formula & symmetry & system & functional & remark & result \\
\hline
LiAgTaNbO$_6$ & R3 & - & PBEsol & - & K$_0$ 120 GPa \\
Ga4AlAs5 & R3m & neutral Ga vacancy (site 4 of 4), 40-atom cell, from the pure elements & PBEsol & doubtful & formation enthalpy 3.18 eV \\